monoclinic RhCu₂Zn₆ (space group C2/m) | r2SCAN | C44 74.3 GPa | C55 38.5 GPa | C66 72.4 GPa | C15 25.2 GPa | C25 4.1 GPa | C35 -24.6 GPa
monoclinic Ca₅Ni₄ (space group C2/m) | r2SCAN | C44 23.1 GPa | C55 25.7 GPa | C66 28.8 GPa | C15 -1.5 GPa | C25 0.9 GPa | C35 -9.3 GPa
monoclinic Zn(BF₄)₂ (space group C2/c) | r2SCAN+rVV10 | C46 0.2 GPa
rhombohedral Ta₃V₈Pt (space group R3m) | r2SCAN | C11 324 GPa | C12 152 GPa | C13 155 GPa | C33 329 GPa | C44 78.1 GPa | C14 1.4 GPa
monoclinic Sc₂FeSi₂ (space group C2/m) | r2SCAN | C46 1.9 GPa
cubic Ti₆ZnSb (space group Pm3̄) | r2SCAN | C11 208 GPa | C12 66.3 GPa | C44 54.2 GPa
tetragonal In₂TeS₂ (space group I4₁md) | r2SCAN+rVV10 | C11 40.9 GPa | C12 9.0 GPa | C13 11.5 GPa | C33 36.7 GPa | C44 14.4 GPa | C66 9.4 GPa
orthorhombic Y₂Al₂Ge (space group Cmcm) | r2SCAN | C11 138 GPa | C12 36.8 GPa | C13 55.4 GPa | C22 179 GPa | C23 42.6 GPa | C33 136 GPa
monoclinic Y₂Al₃Si₂ (space group C2/m) | r2SCAN | C46 1.4 GPa
tetragonal La₂YInC (space group P4/mmm) | r2SCAN | C11 124 GPa | C12 25.0 GPa | C13 37.0 GPa | C33 137 GPa | C44 50.4 GPa | C66 34.4 GPa
cubic FeAl₁₂ (space group Im3̄) | r2SCAN | C11 180 GPa | C12 44.2 GPa | C44 68.2 GPa
orthorhombic Sc₆FeCo₅ (space group Immm) | r2SCAN | C11 175 GPa | C12 58.0 GPa | C13 67.9 GPa | C22 164 GPa | C23 60.7 GPa | C33 173 GPa